Simulation summary

Sb2 Te3 (R-3m, rhombohedral), atomically thin sheet, 1L / PBE+D3(BJ) / VBM depth below vacuum 4.89 eV
(11-20) In3 P2 Sb1 surface (P3m1, trigonal), d_slab = 4.4 Å / DFT-LDA / VBM depth below vacuum 5.40 eV
zirconium tin sulfide (ZrSnS4), atomically thin sheet / DFT-LDA / VBM depth below vacuum 6.64 eV
(010) ordered Si0.5Ge0.5 surface (Amm2, orthorhombic), H-terminated 9.9 Å slab / HSE06 hybrid DFT / VBM depth below vacuum 4.86 eV
Pd1 Pt1 S2 Se2 (P-1, triclinic), atomically thin sheet, 2-layer-thick film / DFT-LDA / VBM depth below vacuum 5.34 eV
(100) La1 Nb1 O8 Si2 surface (I-4m2, tetragonal), d_slab = 10.3 Å / DFT (PBEsol) / VBM depth below vacuum 6.96 eV
Bi2Sb2SeSTe4, sheet / PBE+D3(BJ) / VBM depth below vacuum 5.18 eV
(010) ordered AlP0.75As0.25 surface (Cm, monoclinic), d_slab = 9.8 Å / DFT (PBE) / VBM depth below vacuum 5.60 eV
lanthanum lutetium yttrium oxide (LaLuY2O6) (Cm, monoclinic), (010) surface, d_slab = 3.6 Å / r2SCAN meta-GGA / VBM depth below vacuum 4.75 eV
(100) θ-Al2O3 surface, d_slab = 11.5 Å / HSE06 hybrid DFT / VBM depth below vacuum 8.20 eV
(11-20) ordered AlP0.5Sb0.5 surface (P3m1, trigonal), d_slab = 6.1 Å / HSE06@PBE / VBM depth below vacuum 5.41 eV
(0001) ilmenite-type MgSiO3 surface, d_slab = 4.6 Å / revTPSS / VBM depth below vacuum 4.30 eV
gold gallium telluride (AuGaTe2) (R3m, rhombohedral), (11-20) surface, d_slab = 6.8 Å / DFT (PBE) / VBM depth below vacuum 4.81 eV
(0001) α-quartz GeO2 surface, d_slab = 11.4 Å / HSE06@PBE / VBM depth below vacuum 9.70 eV
4H-SnS2, atomically thin sheet, 4-layer-thick film / r²SCAN+D3(BJ) / VBM depth below vacuum 6.92 eV [experimental value: SnS2 (P-3m1): ionisation energy = 6.44 eV (single crystal, 300 K, slight surface contamination, possible band bending, XPS)]
(010) Al1 B2 N3 surface (Cm, monoclinic), d_slab = 5.3 Å / HSE06@PBE / VBM depth below vacuum 6.11 eV